First-principles data

single Sr atom on unsupported 1H-phase MoSe₂ monolayer with one substitutional O at an upper-face Se site, where it lands from below | r2SCAN+rVV10 | Bader charge of Sr: 1.11 e | m_Hirshfeld(Sr): 0.61 μ_B | total magnetic moment: 2 μ_B | shortest Sr–Se distance d_min: 3.02 angstrom
monoclinic zirconium dioxide in P2₁/c, Sr–F defect pair (Sr_Zr–Fᵢ), charge -3, atom: Sr with 7 O at 2.32 to 2.52 Å and 1 F at 2.49 Å, part of the defect | DFT-r2SCAN | ground-state partial charge on strontium from Bader analysis: 1.59 e